YAl2GaN4 (Cmmm) by PET-MAD-S 1.6 (machine-learned potential) => wavenumber of the lowest-lying optical phonon at the Brillouin zone centre (negative if imaginary) -27.20 cm⁻¹
epsilon-iron monosilicide, uniaxial [111] strain of +1.6%, laterally clamped by GGA-PBEsol => wavenumber of the lowest-lying optical phonon at the Brillouin zone centre (negative if imaginary) 208.4 cm⁻¹